First-principles data

Crystal; Symmetry; Case; Method; Remark; Substitution energy [eV]
Cu2HgSnS4; I-42m; Pb substituting for Cu, 1 in 8; HSE06 hybrid DFT; doubtful: it includes the strain energy of another functional's geometry; 1.9
ordered Ta0.5Nb0.5Mo; P4/mmm, no. 123; W(Ta) defect, 1 in 8; GGA-PBEsol; -; 0.2
In2TiF6; C2/m; Cl substituting for F (site 1 of 2), 1 in 18; DFT-LDA; doubtful: it includes the strain energy of another functional's geometry; 2.3
CaGeO3 wollastonite; P-1, no. 2; Pb(Ge) defect (site 3 of 3), 1 in 6; AM05; doubtful: it includes the strain energy of another functional's geometry; 3.4
Ir2La5Sn; Fmmm, no. 69; Al(Sn) defect, 1 in 4; r²SCAN+SOC; -; 1.5
Ti2ZrMoSe8; -; Sb substituting for Se (next to 1 Mo and 2 Ti) in a sheet, 1 in 16; optPBE-vdW; doubtful: it includes the strain energy of another functional's geometry; 1.4
L10 AuCu; -; W(Cu) defect, 1 in 16; r2SCAN meta-GGA; -; 2.4
thortveitite (O7Sc2Si2); -; Pb(Si) defect, 1 in 6; GGA-PBEsol; -; 7.3
In3Te4; R-3m; Ti substituting for In (site 2 of 2), 1 in 12; rVV10; -; -0.7
In2Al4As5Sb; P3m1; Sn substituting for Al (site 2 of 4), 1 in 16; MACE-MPA-0 (machine-learned potential); -; 1.0
ordered Ga0.375Al0.625As0.875Sb0.125; Cm, no. 8; Si(Ga) defect (site 2 of 3), 1 in 6; GGA-PBEsol; doubtful; 1.3
GaS; R-3m, no. 166; Sc(Ga) defect, 1 in 14; DFT-LDA; doubtful: it includes the strain energy of another functional's geometry; -1.2
BrCdSbSr; R-3m, no. 166; Se(Sb) defect, 1 in 8; PET-OMat-S+D3(BJ) (machine-learned potential); -; -0.8
RbNaS; P4/nmm; Pb substituting for Na, 1 in 8; PET-OMat-S (machine-learned potential); -; 2.3
ordered Cd0.25Zn0.75Se0.25Te0.75; R3m, no. 160; In(Cd) defect, 1 in 4; r2SCAN meta-GGA; -; 1.1
As2BiS4; P1, no. 1; Ge(Bi) defect (site 1 of 2), 1 in 4; SCAN+rVV10; doubtful: it includes the strain energy of another functional's geometry; 0.4